At the RPBE level, W self-diffusion along the coherent interface of W(001) with TiN(001) (periodic interface cell with 1:1 surface cells, 0° between the lattices, TiN strain 5.9% × 5.9%) (remark: the same calculation in r2SCAN missed its lab check; an idealized interface) shows an energy required to form a W vacancy of 2.77 eV and a W self-interstitial atom formation energy of 7.01 eV.